First-principles data

With r2SCAN, we obtain for cubic PtMg₂ in Fm-3m a cell parameter a of 6.225 Å, a mass per unit volume of 6.709 g cm⁻³, an average distance from each atom to its closest neighbor of 2.696 Å and an avg. distance from Mg to its 4 NNs of 2.696 Å.

With r2SCAN, we obtain for Cr3Si-type Ti₃Pt a cell parameter a of 5.022 Å, a mass per unit volume of 8.880 g cm⁻³, an average distance from each atom to its closest neighbor of 2.585 Å and an avg. distance from Pt to its 12 NNs of 2.807 Å. Measurements on it find a = 5.032 Å (A15).